{"compound": "BaSrSi", "space_group": "F4̄3m, cubic", "method": "DFT-LDA", "volume per atom [Å³ per atom]": 36.9}
{"compound": "RuRhCoAl3", "space_group": "P3m1", "system": "(11-20) surface, 6.2 Å film", "method": "HSE06 hybrid DFT", "WF [eV]": 4.70}